DFT results

Crystal; Symmetry; System; Theory; Remark; Result
clean NiSi(010) (Pnma setting, b the shortest axis); -; O atom (bonded to C and Si, and to Si of the surface) of intact adsorbed SiMe3(OMe), coverage 0.89 per nm²; r2SCAN+rVV10; "the thin slab distorts; the surface is metastable, as it has a lower form"; "bond distance R(O–C) 1.46 Å; bond distance R(O–Si) 1.75 Å; O(adsorbate)-Si(surface) bond distance 1.89 Å; height above the topmost non-hydrogen atom of the adsorbate-free surface 1.9 Å"
clean Ir(111); -; "O atom (in CO; bonded to C) of reacted COS (split into CO (on Ir) and S (on Ir)), coverage 0.98 per nm²"; r2SCAN+rVV10; other products may be lower; "bond distance R(O–C) 1.15 Å; height above the topmost non-hydrogen atom of the adsorbate-free surface 3.2 Å"
bare (110) face of RuAl; -; "O atom (bonded to C, and to Al of the surface; accepting an H bond from O) of intact adsorbed acetylacetone (enol), coverage 1.00 per nm²"; r2SCAN+rVV10; -; "bond distance R(O–C) 1.39 Å; O(adsorbate)-Al(surface) bond distance 1.86 Å; H-to-acceptor distance in the hydrogen bond received from oxygen 1.62 Å; height above the topmost non-hydrogen atom of the adsorbate-free surface 1.9 Å"
(101)-oriented α-cristobalite SiO2 with a single-silanol surface concentration of 4.9 × 10¹⁴ cm⁻²; -; "O atom (in C3H8AlO2; bonded to C and Al; accepting an H bond from O) of the adsorbed product of the step O-AlMe(OiPr)* + H2O → O-Al(OH)(OiPr)* + CH4 (earlier: AlMe2(OiPr) monomer binds at O-H and loses Me as CH4), coverage 0.61 per nm²"; r2SCAN+rVV10; the product may have lower forms; "bond distance R(O–C) 1.44 Å; bond distance R(O–Al) 1.73 Å; H-to-acceptor distance in the hydrogen bond received from oxygen 1.58 Å; height above the topmost non-hydrogen atom of the adsorbate-free surface 1.2 Å"
bare α-Al2O3 (0001) substrate; -; O atom (bonded to C and Si, and to Al of the surface) of intact adsorbed SiMe3(OMe), coverage 0.73 per nm²; r2SCAN+rVV10; at best metastable, as a reacted form is lower; "bond distance R(O–C) 1.46 Å; bond distance R(O–Si) 1.73 Å; O(adsorbate)-Al(surface) bond distance 1.88 Å; height above the topmost non-hydrogen atom of the adsorbate-free surface 2.2 Å"
clean Pt(111); -; "O atom (in CO; bonded to C) of the adsorbed product of the step Mo(CO)6 → Mo(CO)5* + CO*, coverage 0.94 per nm²"; r2SCAN+rVV10; "the program warned about the relaxation's electronic state; the product may have lower forms"; "bond distance R(O–C) 1.18 Å; height above the topmost non-hydrogen atom of the adsorbate-free surface 2.6 Å"
gaseous tris(acetylacetonato)cobalt (Co(acac)3); -; "O atom (bonded to C and Co; one of 6 alike), isolated molecule"; r2SCAN+rVV10; -; "bond distance R(O–C) 1.27 Å; bond distance R(O–Co) 1.88 Å"
bare (100) face of TiN; -; O atom (bonded to C and Si, and to Ti of the surface) of intact adsorbed SiMe3(OMe), coverage 0.86 per nm²; r2SCAN+rVV10; -; "bond distance R(O–C) 1.44 Å; bond distance R(O–Si) 1.69 Å; O(adsorbate)-Ti(surface) bond distance 2.38 Å; height above the topmost non-hydrogen atom of the adsorbate-free surface 2.3 Å"
AlN(0001) with 0.75 ML NH2 and 0.25 ML NH3 together capping every top Al atom; -; "O atom (bonded to C and Al; accepting 2 H bonds from N) of intact adsorbed AlMe2(OiPr), coverage 1.00 per nm²"; r2SCAN+rVV10; the slab has an unscreened polarization field; "bond distance R(O–C) 1.42 Å; bond distance R(O–Al) 1.76 Å; minimum H-to-acceptor distance in H-bonds accepted from nitrogen donors 1.87 Å; height above the topmost non-hydrogen atom of the adsorbate-free surface 2.1 Å"
bare Mo(110); -; "O atom (in C10H14CuO4; bonded to C and Cu, and to Mo of the surface) of the adsorbed product of the step Cu(acac)2 → Cu(acac)* + acac*, coverage 0.89 per nm²"; r2SCAN+rVV10; the product may have lower forms; "bond distance R(O–C) 1.36 Å; bond distance R(O–Cu) 2.07 Å; O(adsorbate)-Mo(surface) bond distance 2.08 Å; height above the topmost non-hydrogen atom of the adsorbate-free surface 2.1 Å"
4H-SiC; P63mc; C on Si's site next to interstitial O, 4H polytype, charge 0, C1 symmetry; HSE06 at r2SCAN's lattice; -; "O–C bond length at the defect 1.401 Å; shortest C–C bond length at the defect 1.559 Å"
Si0.5Ge0.5(100)-(2×1) with the dangling bond of every dimer atom saturated by one H; -; "O atom (in C4H9O; bonded to C, and to Si of the surface) of reacted butanal (turned into C4H9O (with H from the slab, on Si)), coverage 0.82 per nm²"; r2SCAN+rVV10; "one random arrangement of the alloy; other products may be lower"; "bond distance R(O–C) 1.44 Å; O(adsorbate)-Si(surface) bond distance 1.65 Å; height above the topmost non-hydrogen atom of the adsorbate-free surface 1.6 Å"